When the gas-phase dissociative ionization e⁻ + ZnPh → Zn⁺ + Ph + 2 e⁻ is calculated with B2GP-PLYP-D3(BJ)//ωB97X-D3(BJ) (remark: not checked against measurements), the thermodynamic threshold (T = 0 K) is 10.40 eV.

When the gas-phase ion-pair formation e⁻ + WF(NH2) → W(NH2)⁺ + F⁻ + e⁻ is calculated with r²SCAN-D4//ωB97X-D3(BJ) (remark: not checked against measurements; a ground state's spin is unsure), the thermodynamic threshold (T = 0 K) is 9.31 eV.

When the gas-phase dissociative electron attachment e⁻ + WH2F2 → WH2F⁻ + F is calculated with r²SCAN-D4//ωB97X-D3(BJ) (remark: not checked against measurements; a ground state's spin is unsure), the thermodynamic threshold (T = 0 K) is 4.87 eV.

We ran PBE0-D3(BJ)//ωB97X-D3(BJ) on the gas-phase ion-pair formation e⁻ + ZnCl2(py) → ZnCl(py)⁺ + Cl⁻ + e⁻ (py: pyridine) (remark: not checked against measurements) and found that its thermodynamic threshold (T = 0 K) is 6.78 eV.

When the gas-phase dissociative electron attachment e⁻ + BH3(OMe2) → BH2(OMe2) + H⁻ is calculated with PBE0-D3(BJ)//ωB97X-D3(BJ) (remark: not checked against measurements), the thermodynamic threshold (T = 0 K) is 3.59 eV.

When the gas-phase DEA reaction SbClBr + e⁻ → SbBr⁻ + Cl is calculated with CCSD(T)//ωB97X-D3(BJ) (remark: not checked against measurements), the thermodynamic threshold (T = 0 K) is 1.53 eV.

When the gas-phase dissociative electron attachment e⁻ + MoOCl(OMe) → MoO(OMe) + Cl⁻ is calculated with ωB97M-V//ωB97X-D3(BJ) (remark: not checked against measurements), the thermodynamic threshold (T = 0 K) is 0.76 eV.

We ran ωB97M-V//ωB97X-D3(BJ) on the gas-phase ion-pair formation e⁻ + CF2Br → CF2⁺ + Br⁻ + e⁻ (remark: not checked against measurements) and found that its thermodynamic threshold (T = 0 K) is 9.43 eV.

When the gas-phase dissociative ionization e⁻ + tBuCHO → (CH3)2CCHO⁺ + CH3 + 2 e⁻ (parent molecule: 2,2-dimethylpropanal) is calculated with CCSD(T)//ωB97X-D3(BJ), the thermodynamic threshold (T = 0 K) is 11.49 eV.

When the gas-phase ion-pair formation e⁻ + RhBr3 → RhBr2⁺ + Br⁻ + e⁻ is calculated with CCSD(T)//ωB97X-D3(BJ) (remark: not checked against measurements; a ground state's spin is unsure), the thermodynamic threshold (T = 0 K) is 8.08 eV.

We ran B2GP-PLYP-D3(BJ)//ωB97X-D3(BJ) on the gas-phase dissociative ionization e⁻ + CoH(CO) → CoH⁺ + CO + 2 e⁻ (remark: not checked against measurements) and found that its thermodynamic threshold (T = 0 K) is 9.85 eV.

We ran PBE0-D3(BJ)//ωB97X-D3(BJ) on the gas-phase ion-pair formation e⁻ + GaMe2(OSiMe3) → GaMe2⁺ + OSiMe3⁻ + e⁻ (remark: not checked against measurements) and found that its thermodynamic threshold (T = 0 K) is 7.84 eV.

When the gas-phase dissociative ionization e⁻ + Al(SiCl3)Cl2 → AlCl2 + SiCl3⁺ + 2 e⁻ is calculated with B2GP-PLYP-D3(BJ)//ωB97X-D3(BJ) (remark: not checked against measurements), the thermodynamic threshold (T = 0 K) is 10.82 eV.

When the gas-phase DI channel e⁻ + SiO₂ → 2e⁻ + SiO⁺ + O is calculated with PBE0-D3(BJ)//ωB97X-D3(BJ) (remark: not checked against measurements), the thermodynamic threshold (T = 0 K) is 15.70 eV.

We ran B2GP-PLYP-D3(BJ)//ωB97X-D3(BJ) on Br⁺ fragment ion production via e⁻ + BOBr → BO + Br⁺ + 2e⁻ in the gas phase (remark: not checked against measurements) and found that its thermodynamic threshold (T = 0 K) is 16.01 eV.

We ran ωB97M-V//ωB97X-D3(BJ) on the gas-phase DEA channel BH₂(AsH₃) + e⁻ → BH(AsH₃)⁻ (rearranged) + H (remark: not checked against measurements; the neutral has a lower form) and found that its thermodynamic threshold (T = 0 K) is 0.46 eV.

We ran PBE0-D3(BJ)//ωB97X-D3(BJ) on the gas-phase DI channel e⁻ + CoCl(OH) → 2e⁻ + Co(OH)⁺ + Cl (remark: not checked against measurements) and found that its thermodynamic threshold (T = 0 K) is 12.42 eV.

We ran r²SCAN-D4//ωB97X-D3(BJ) on the gas-phase dissociative electron attachment e⁻ + EtCpH → C5H5⁻ (SMILES [C]1=CC=CC1) + C2H5 (parent molecule: 1-ethylcyclopentadiene) (remark: not checked against measurements) and found that its thermodynamic threshold (T = 0 K) is 3.11 eV.

We ran PBE0-D3(BJ)//ωB97X-D3(BJ) on the gas-phase dissociative ionization e⁻ + InMe2Cl → InMe2 + Cl⁺ + 2 e⁻ (remark: not checked against measurements) and found that its thermodynamic threshold (T = 0 K) is 17.25 eV.

When the gas-phase ion-pair formation e⁻ + Ni(CO)3(py) → Ni(CO)2(py)⁻ + CO⁺ + e⁻ (py: pyridine) is calculated with PBE0-D3(BJ)//ωB97X-D3(BJ) (remark: not checked against measurements), the thermodynamic threshold (T = 0 K) is 14.33 eV.

When the gas-phase dissociative electron attachment e⁻ + Pd(allyl)H → PdH + allyl⁻ is calculated with ωB97M-V//ωB97X-D3(BJ) (remark: not checked against measurements), the thermodynamic threshold (T = 0 K) is 1.51 eV.

We ran CCSD(T)//ωB97X-D3(BJ) on the gas-phase dissociative ionization e⁻ + Mo(CO)2(NO) → Mo(CO)(NO) + CO⁺ + 2 e⁻ (remark: not checked against measurements; some of this molecule's thresholds have a large triples correction; spin-contaminated; a ground state's spin is unsure) and found that its thermodynamic threshold (T = 0 K) is 15.53 eV.

We ran r²SCAN-D4//ωB97X-D3(BJ) on F⁺ fragment ion production via e⁻ + CF₃CF₂CHF₂ → CHF₂CFCF₃ + F⁺ + 2e⁻ in the gas phase (parent molecule: 1,1,1,2,2,3,3-heptafluoropropane) and found that its thermodynamic threshold (T = 0 K) is 22.34 eV.

We ran r²SCAN-D4//ωB97X-D3(BJ) on the gas-phase dissociative ionization e⁻ + BH2(vinyl) → BH(vinyl)⁺ + H + 2 e⁻ (remark: not checked against measurements) and found that its thermodynamic threshold (T = 0 K) is 11.29 eV.

When the gas-phase dissociative electron attachment e⁻ + PCl2(OiPr) → PCl2⁻ + OiPr is calculated with r²SCAN-D4//ωB97X-D3(BJ) (remark: not checked against measurements), the thermodynamic threshold (T = 0 K) is 2.14 eV.

When the gas-phase DEA reaction IF₂ + e⁻ → IF⁻ + F is calculated with PBE0-D3(BJ)//ωB97X-D3(BJ) (remark: not checked against measurements), the thermodynamic threshold (T = 0 K) is -0.09 eV.

When the gas-phase ion-pair formation e⁻ + Nb(vinyl)Cl4 → NbCl4⁻ + C2H3⁺ + e⁻ is calculated with r²SCAN-D4//ωB97X-D3(BJ) (remark: not checked against measurements), the thermodynamic threshold (T = 0 K) is 8.33 eV.

When the gas-phase ion-pair formation e⁻ + SnMeCl3 → SnCl3⁻ + CH3⁺ + e⁻ is calculated with PBE0-D3(BJ)//ωB97X-D3(BJ) (remark: not checked against measurements), the thermodynamic threshold (T = 0 K) is 8.80 eV.

We ran B2GP-PLYP-D3(BJ)//ωB97X-D3(BJ) on the F⁻ + MoO₂Cl⁺ ion-pair channel of gas-phase MoO₂FCl under electron impact (remark: not checked against measurements) and found that its thermodynamic threshold (T = 0 K) is 11.35 eV.

We ran PBE0-D3(BJ)//ωB97X-D3(BJ) on the gas-phase dissociative electron attachment e⁻ + Hacac → CH3C(OH)CHCO + CH3⁻ (parent molecule: acetylacetone (enol)) (remark: not checked against measurements) and found that its thermodynamic threshold (T = 0 K) is 3.82 eV.

When the gas-phase ion-pair formation e⁻ + B(iPr)Cl2 → BCl2⁻ + iPr⁺ + e⁻ is calculated with PBE0-D3(BJ)//ωB97X-D3(BJ) (remark: not checked against measurements), the thermodynamic threshold (T = 0 K) is 10.25 eV.

We ran CCSD(T)//ωB97X-D3(BJ) on the gas-phase dissociative electron attachment e⁻ + AsH2(iPr) → AsH2⁻ + iPr (remark: not checked against measurements) and found that its thermodynamic threshold (T = 0 K) is 1.24 eV.